amorphous indium gallium zinc oxide with an atomic ratio of In:Ga:Zn = 3:1:2, O atom (bonded to 1 In, 1 Ga and 2 Zn; 3.13 Å from the defect) at an O vacancy holding one H (charge +1; as H on metal; the missing O was bonded to 2 In and 2 Zn; nearest metals Zn at 1.9 Å, In at 2.1 Å, In at 2.9 Å, Zn at 3.1 Å and Ga at 3.1 Å); r²SCAN (remark: such values missed their lab check; a learned potential made the glass; the sign means little, as η is near 1); oxygen-17 quadrupolar coupling C_Q 3.29 MHz; electric-field-gradient (EFG) asymmetry η 0.94
amorphous form of In₂O₃, O atom (bonded to 3 In; to 4 In without the defect; 2.72 Å from the defect) at interstitial H (charge -1; as a hydroxyl; nearest metals In at 2.6 Å, In at 2.7 Å, In at 2.7 Å, In at 2.8 Å and In at 2.9 Å); HSE06 on r2SCAN geometries (remark: such values missed their lab check; a learned potential made the glass; it may ionize in a larger cell; metals trap two of the electrons, and in HSE06 such forms are almost never as stable as charge +1); oxygen-17 quadrupolar coupling C_Q 3.99 MHz
amorphous form of InGaZnO₄, O atom (bonded to 2 In, 1 Ga and 1 Zn; to 1 In, 1 Ga and 2 Zn without the defect; 2.81 Å from the defect) at interstitial H (charge -1; as H on metal; nearest metals In at 1.9 Å, In at 1.9 Å, Ga at 2.8 Å, Ga at 2.8 Å and Zn at 3.2 Å); r²SCAN (remark: such values missed their lab check; a learned potential made the glass; usually not the lowest form at this charge; includes a lasting rearrangement of the glass; the sign means little, as η is near 1); oxygen-17 quadrupolar coupling C_Q -1.50 MHz; electric-field-gradient (EFG) asymmetry η 0.97
amorphous In-Ga oxide (In:Ga = 2:1), O atom (bonded to 3 In and 1 Ga; 3.12 Å from the defect) at an O vacancy holding one H (charge +1; as H on metal; the missing O was bonded to 2 In and 1 Ga; nearest metals Ga at 1.9 Å, In at 2.0 Å, In at 2.1 Å, Ga at 3.4 Å and In at 3.6 Å); r²SCAN (remark: such values missed their lab check; a learned potential made the glass); oxygen-17 quadrupolar coupling C_Q -1.19 MHz; electric-field-gradient (EFG) asymmetry η 0.47
amorphous indium gallium zinc oxide with an atomic ratio of In:Ga:Zn = 4:1:1, O atom (bonded to 4 In; 3.36 Å from the defect) at an O vacancy holding one H (charge +1; as H on metal; the missing O was bonded to 3 In and 1 Ga; nearest metals In at 2.2 Å, In at 2.2 Å, In at 2.3 Å, Ga at 2.4 Å and In at 3.1 Å); LAK on r2SCAN geometries (remark: such values missed their lab check; a learned potential made the glass); oxygen-17 quadrupolar coupling C_Q 3.20 MHz
amorphous In-Zn oxide (In:Zn = 1:1), O atom (bonded to 4 In; 2.35 Å from the defect) at an O vacancy (charge 0; the missing O was bonded to 4 In; nearest metals In at 1.9 Å, In at 2.1 Å, In at 2.2 Å, In at 2.4 Å and Zn at 3.5 Å); LAK on r2SCAN geometries (remark: such values missed their lab check; a learned potential made the glass; it may ionize in a larger cell); oxygen-17 quadrupolar coupling C_Q 2.09 MHz
a-InGaO (In:Ga = 3:1), O atom (bonded to 2 In and 1 Ga; to 3 In and 1 Ga without the defect; 2.02 Å from the defect) at interstitial H (charge -1; as a hydroxyl; nearest metals In at 2.5 Å, In at 2.7 Å, In at 2.7 Å, In at 2.7 Å and In at 2.8 Å); HSE06 on r2SCAN geometries (remark: such values missed their lab check; a learned potential made the glass; it may ionize in a larger cell; metals trap two of the electrons, and in HSE06 such forms are almost never as stable as charge +1); oxygen-17 quadrupolar coupling C_Q 4.23 MHz
amorphous In-Ga-Zn oxide (In:Ga:Zn = 10:1:1), O atom (bonded to 4 In at 2.10 to 2.45 Å), defect-free, quenched sample 4; LAK on r2SCAN geometries (remark: such values missed their lab check; a learned potential made the glass); oxygen-17 quadrupolar coupling C_Q 2.31 MHz